Calculated properties

MoWO$_6$ (space group P4mm, tetragonal) by GGA-PBE (remark: doubtful: the cell and its end members may not have kept one structure) → excess enthalpy over a mechanical mixture of P4/nmm WO$_3$ and P4/nmm MoO$_3$ 4.363 meV atom⁻¹